First-principles data

Calculations on a neutral Pt vacancy in Ni12Pt2Si7 (space group P-6) with r2SCAN yield a change of the net moment by a vacancy of 0.00 μB.

Calculations on a neutral missing O atom in calcium metavanadate (space group C2/m) with r2SCAN yield a change of the net moment by a vacancy of 2 μB.

Calculations on a neutral missing N atom in Ti8C3N4 (space group C2/m) with r2SCAN yield a change of the net moment by a vacancy of 0.00 μB.

Calculations on a neutral missing O atom in Pb5Ti5O14 (space group P1) with r²SCAN+U yield a change of the net moment by a vacancy of 2 μB.

With r2SCAN, we obtain for a neutral missing N atom in Sc3CuN (space group Imma) a change of the net moment by a vacancy of 0.00 μB.

With r2SCAN, we obtain for a neutral O vacancy in Ca2Hf7O16 (space group R-3) a change of the net moment by a vacancy of 0.00 μB.

With r²SCAN+rVV10, we obtain for a neutral Bi vacancy in Bi3SeS3 (space group P21/m) a change of the net moment by a vacancy of 0.00 μB.

Calculations on a neutral missing S atom in Tl3InS2 (space group C2/m) with r²SCAN+rVV10 yield a change of the net moment by a vacancy of 0.00 μB.

With r2SCAN, we obtain for a neutral missing Mo atom in Mo6AlGe (space group P-4m2) a change of the net moment by a vacancy of 0.00 μB.

Calculations on a neutral Ga vacancy in Ti5Ga2C3 (space group R-3m) with r2SCAN yield a change of the net moment by a vacancy of 0.00 μB.

With r2SCAN, we obtain for a neutral missing Cu atom in Cu2GaBSe4 (space group I-4) a change of the net moment by a vacancy of 0.00 μB.

With r2SCAN, we obtain for a neutral Si vacancy in Bi4Si3O12 (space group I-43d) a change of the net moment by a vacancy of 0.00 μB.

Calculations on a neutral missing W atom in Ta2W2O11 (space group R-3m) with r²SCAN+rVV10 yield a change of the net moment by a vacancy of 0.00 μB.

Calculations on a neutral missing Li atom in Li7O2BrCl2 (space group I4/mmm) with r2SCAN yield a change of the net moment by a vacancy of 1 μB.

With r²SCAN+rVV10, we obtain for a neutral missing Te atom in Bi2In2Te5 (space group P-3m1) a change of the net moment by a vacancy of 0.00 μB.

Calculations on a neutral missing Ni atom in Fe3Ni3Pt2 (space group Pmmm) with r2SCAN yield a change of the net moment by a vacancy of -0.52 μB.

With r2SCAN, we obtain for a neutral missing S atom in Pb4SnTeS4 (space group R3m) a change of the net moment by a vacancy of 0.00 μB.

Calculations on a neutral missing Si atom in lithium magnesium orthosilicate (space group Pc) with r2SCAN yield a change of the net moment by a vacancy of 0.00 μB.

Calculations on a neutral missing O atom in Ag4TeO5 (space group C2/c) with r2SCAN yield a change of the net moment by a vacancy of 0.00 μB.

Calculations on a neutral missing Ge atom in Ge5TeSe4 (space group R3m) with r²SCAN+rVV10 yield a change of the net moment by a vacancy of 0.00 μB.

Calculations on a neutral missing Cd atom in Cd4TeSeS2 (space group I-42m) with r²SCAN+rVV10 yield a change of the net moment by a vacancy of 0.00 μB.

Calculations on a neutral O vacancy in MgCd4O5 (space group I4/m) with r2SCAN yield a change of the net moment by a vacancy of 0.00 μB.

With r2SCAN, we obtain for a neutral missing N atom in Sr2Si5N8 (space group Pmn2_1) a change of the net moment by a vacancy of 1 μB.

With r²SCAN+rVV10, we obtain for a neutral missing S atom in CdIn4Bi4S (space group R3m) a change of the net moment by a vacancy of 0.00 μB.